Calculated properties

Calculations on AgCuCo8Ru6 in P1, No. 1 with PET-OMat-S (machine-learned potential) yield a transverse acoustic velocity vT in polycrystalline form of 2.925 km s⁻¹ and a θD from the mean sound velocity of 418.6 K.
Calculations on Sc6Bi3SbTe2 in C2 with MACE-MPA-0 (machine-learned potential) yield a transverse acoustic velocity vT in polycrystalline form of 2.350 km s⁻¹ and a θD from the mean sound velocity of 260.4 K.